HSE06-D3(BJ) run on (101)-oriented alpha-cristobalite SiO2 with 4.9 Q3 Si-OH surface sites per nm², band of the Si-O stretch of OH bonded to Si (mixed with the motion of the slab's own bonds; 3 modes per cell) at the reacting site after the step O-H* + SiMe3(NMe2) → O-SiMe3* + HNMe2, in-plane cell area of 1.6 nm² (remark: not checked against measurements; the product may have lower forms) finished: infrared intensity (per cell, field normal to the surface) = 67 km/mol
GGA-PBEsol run on Si(111) with each topmost Si atom capped by a single OH group, band of the Si-O stretch of OH bonded to Si (mixed with the motion of the slab's own bonds; the lower in wavenumber of 2 such; 7 modes per cell) at the reacting site before the step O-H* + HfCl4 → O-HfCl3* + HCl, in-plane cell area of 1.2 nm² (remark: not checked against measurements; an idealized termination; rough, from few k-points) finished: infrared intensity (per cell, summed over both in-plane directions) = 0.6 km/mol
r²SCAN+rVV10 run on amorphous InGaZnO4 with 6.9 OH per nm², band of the bend of OH bonded to two Zn (the lower in wavenumber of 2 such; one mode per cell) at the reacting site after the step O-H* + SiH3(NiPr2) → O-SiH3* + HNiPr2, 1.2 nm² cell (remark: not checked against measurements; one small patch, and a learned potential made the glass; the product may have lower forms; less sure, as it couples to atoms that were held) finished: infrared intensity (per cell, field normal to the surface) = 2.7 km/mol